First-principles data

compound & system & functional & remark & result \\
\hline
amorphous InGaZnO$_{4}$ & O atom (neighbours Zn at 1.88 Å (which has 4 O), Zn at 1.90 Å (4 O), In at 2.00 Å (5 O)), sample 7, generated by quenching, no defect introduced, smeared by 1 eV, energy axis anchored to the peak position measured for ZnO & LAK with a full core hole on r2SCAN geometries & such values missed their lab check; a learned potential made the glass & photon energy at which the O K-edge absorption cross section first reaches 0.25 Mb 531.54 eV; O K-edge absorption centroid position in the 528–548 eV window 538.66 eV; oxygen K-edge absorption peak energy (1st of 3 peaks) 536.0 eV; O K-edge absorption peak energy (2nd of 3 peaks) 539.1 eV; E$_{peak}$ (O K-edge absorption, peak 3 of 3) 547.0 eV \\
methylated a-SiO$_{2}$ representing SiOCH, with surface densities of 2.8 nm⁻² for Si-CH$_{3}$ and 1.4 nm⁻² for OH & reaction RuCpEt(CO)2 → Ru(C5H5)Et(CO)* + CO (RuCpEt(CO)2 = dicarbonyl(cyclopentadienyl)(ethyl)ruthenium), supercell area 1.45 nm², p$_{gas}$ = 10 Pa & transition-state theory on ωB97M-V//r2SCAN+rVV10 & r2SCAN+rVV10 missed its lab check on sticking probabilities; one patch of a glass that a learned potential made; the slab may have a lower form; with estimated vibrations & log10 of the first-order rate constant for reaction of the adsorbed species, in s⁻¹, at 250 °C -7.3 \\